Computed values

A C atom (in a molecule with no bond to the surface; bonded to 2 H, N and C) of intact adsorbed (3-aminopropyl)triethoxysilane on amorphous SiO2 with 4.1 Si-CH3 per nm² (coverage 0.69 per nm²) was studied in PBEsol ΔSCF on r²SCAN+rVV10 geometries (remark: not checked against measurements; one small patch, and a learned potential made the glass), where its core-level C 1s binding-energy shift (relative to C bonded to 2 H, N and C in gaseous APTES) equals -1.05 eV.

Within PBEsol ΔSCF on r²SCAN+rVV10 geometries, a C atom (bonded to 3 H and N; one of 6 alike) of intact adsorbed HfCp(NMe2)3 on ($\bar{1}$11)-oriented monoclinic HfO$_{2}$ after surface hydroxylation (2.3 × 10¹⁴ terminal and 2.3 × 10¹⁴ bridging OH groups/cm²) (adsorbed at a surface density of 0.76 × 10¹⁴ per cm²) (remark: not checked against measurements) is found to have a ΔBE(C 1s) vs. C bonded to 3 H and 1 N in HfCp(NMe2)3(g) of -0.16 eV.